Calculated properties

MgAg5Ga6 [C2/m] / r2SCAN meta-GGA / plasma frequency 7.16 eV / rms Fermi velocity 10.9 ×10⁵ m/s / resistivity times mean free path 11.0 ×10⁻¹⁶ Ω m² / lowest plasma frequency 6.04 eV / highest plasma frequency 7.80 eV / resistivity times mean free path along best axis 9.67 ×10⁻¹⁶ Ω m²
Fe2PtCu [Cmmm] / r2SCAN meta-GGA / plasma frequency 6.26 eV / rms Fermi velocity 6.25 ×10⁵ m/s / resistivity times mean free path 9.34 ×10⁻¹⁶ Ω m² / lowest plasma frequency 6.16 eV / highest plasma frequency 6.36 eV / resistivity times mean free path along best axis 8.39 ×10⁻¹⁶ Ω m²
Eu2IrGa3 [P63/mmc] / r2SCAN meta-GGA / plasma frequency 2.01 eV / rms Fermi velocity 1.86 ×10⁵ m/s / resistivity times mean free path 25.3 ×10⁻¹⁶ Ω m² / lowest plasma frequency 1.93 eV / highest plasma frequency 2.05 eV / resistivity times mean free path along best axis 24.1 ×10⁻¹⁶ Ω m²
HgNi2S3 [P-3m1] / r2SCAN meta-GGA / plasma frequency 2.40 eV / rms Fermi velocity 4.68 ×10⁵ m/s / resistivity times mean free path 42.6 ×10⁻¹⁶ Ω m² / lowest plasma frequency 2.16 eV / highest plasma frequency 2.51 eV / resistivity times mean free path along best axis 38.2 ×10⁻¹⁶ Ω m²
CaYTeSe [R3m] / r2SCAN+rVV10 / plasma frequency 3.85 eV / rms Fermi velocity 6.12 ×10⁵ m/s / resistivity times mean free path 21.2 ×10⁻¹⁶ Ω m² / lowest plasma frequency 3.12 eV / highest plasma frequency 4.16 eV / resistivity times mean free path along best axis 18.3 ×10⁻¹⁶ Ω m²
LuFe2 [P63/mmc] / r2SCAN meta-GGA / plasma frequency 2.82 eV / rms Fermi velocity 2.21 ×10⁵ m/s / resistivity times mean free path 17.9 ×10⁻¹⁶ Ω m² / lowest plasma frequency 2.62 eV / highest plasma frequency 2.91 eV / resistivity times mean free path along best axis 16.4 ×10⁻¹⁶ Ω m²
CaRhGa3 [I4mm] / r2SCAN meta-GGA / plasma frequency 5.74 eV / rms Fermi velocity 6.86 ×10⁵ m/s / resistivity times mean free path 10.9 ×10⁻¹⁶ Ω m² / lowest plasma frequency 5.37 eV / highest plasma frequency 5.92 eV / resistivity times mean free path along best axis 10.3 ×10⁻¹⁶ Ω m²
Gd2CoSi2 [C2/m] / r2SCAN meta-GGA / plasma frequency 2.22 eV / rms Fermi velocity 2.48 ×10⁵ m/s / resistivity times mean free path 27.3 ×10⁻¹⁶ Ω m² / lowest plasma frequency 1.66 eV / highest plasma frequency 2.79 eV / resistivity times mean free path along best axis 18.7 ×10⁻¹⁶ Ω m²
BaScPt2Zn [I-4m2] / r2SCAN meta-GGA / plasma frequency 3.39 eV / rms Fermi velocity 4.25 ×10⁵ m/s / resistivity times mean free path 19.5 ×10⁻¹⁶ Ω m² / lowest plasma frequency 3.16 eV / highest plasma frequency 3.80 eV / resistivity times mean free path along best axis 16.2 ×10⁻¹⁶ Ω m²
La3CoBi [Pm-3m] / r2SCAN+rVV10 / plasma frequency 2.62 eV / rms Fermi velocity 3.38 ×10⁵ m/s / resistivity times mean free path 28.0 ×10⁻¹⁶ Ω m²
Mg2Ag2Au5 [P-1] / r2SCAN meta-GGA / plasma frequency 6.83 eV / rms Fermi velocity 10.8 ×10⁵ m/s / resistivity times mean free path 11.9 ×10⁻¹⁶ Ω m² / lowest plasma frequency 6.16 eV / highest plasma frequency 7.43 eV / resistivity times mean free path along best axis 10.1 ×10⁻¹⁶ Ω m²
TiMnFeSi [F-43m] / r2SCAN meta-GGA / plasma frequency 2.85 eV / rms Fermi velocity 2.17 ×10⁵ m/s / resistivity times mean free path 14.0 ×10⁻¹⁶ Ω m² / spin polarisation of current -98 %